Simulation summary

gas-phase reaction SnCl3(OPh) → SnCl3 + OPh
functional: ωB97M(2)//PBE0-D3(BJ)
remark: not checked against measurements
bond strength as the dissociation enthalpy at T = 298 K: 242.5 kJ mol⁻¹

gaseous BBr3⁻, doublet, anion of: boron tribromide
functional: ωB97X-D3(BJ)
distance between the central B atom and a coordinating Br atom: 2.004 Å
Br–B–Br valence angle: 112 °

the aqueous conversion of [NiF2(OH)(H2O)3]⁻ (distorted octahedral, triplet) to [NiF2(OH)(H2O)]⁻ (tetrahedral, triplet), balanced by liquid water
functional: PBE0-D3(BJ)/SMD//B3LYP-D4 with no outer waters
remark: not checked against measurements
standard-state Gibbs free energy change (25 °C): 3.7 kJ mol⁻¹

amorphous 2:1:3 indium-gallium-zinc oxide, In atom (bonded to 5 O at 2.08 to 2.16 Å), pristine, quenched model 2
functional: DFT-r2SCAN
remark: such values missed their lab check, which had only other elements; a learned potential made the glass
QCC C_Q for In-115: 152 MHz
EFG asymmetry parameter η: 0.26

gaseous Cu(vtms)⁻, singlet, in loosely held pieces, anion of: (vinyltrimethylsilane)copper
functional: ωB97X-D3(BJ)
smallest Cu–C separation: 4.191 Å

amorphous Si₃N₄ with 4.3×10¹⁴ cm⁻² NH₂ and 4.3×10¹⁴ cm⁻² NH, H2 adsorbed on a full inhibitor layer of acetic acid (bound by AcOH + NH2* → C2H3O2* + NH3; 4.3 per nm²), surface cell area 1.16 nm²
functional: r2SCAN+rVV10
remark: one patch of a glass that a learned potential made; the slab has a lower form
adsorption-induced dipole moment per cell, positive if its positive end points away from the surface: 0.00 e Å
ΔZPE for adsorption: 0.05 eV
molar entropy of adsorption (harmonic) at 250 °C and 1 bar: -70 J/(mol K)

bare Rh(111) slab, Cl atom (bonded to Ta, and to 2 Rh of the surface; one of 2 alike) of intact adsorbed TaCl5, θ = 1.01 nm⁻²
functional: RPBE ΔSCF on r2SCAN+rVV10 geometries
remark: its lab check passed, but had no case like this
Cl 2p3/2 binding energy (referenced to the Fermi level, calibrated to one measured line): 198.76 eV

amorphous 5:1:3 indium-gallium-zinc oxide, Ga atom (bonded to 6 O at 1.94 to 2.20 Å), pristine, quenched model 4
functional: DFT-r2SCAN
remark: such values missed their lab check; a learned potential made the glass
C_Q(⁷¹Ga): 14.9 MHz
EFG asymmetry parameter η: 0.46